Calculated properties

Q: What does r²SCAN give for As substituting for Si at the (111) twin boundary in MnP-type NiSi (substituting for Si 1.6 Å from the boundary plane, one solute atom per 1.14 nm²) (remark: not checked against measurements)?
A: The segregation energy from a substitutional site in bulk NiSi (negative if bound) is -0.31 eV.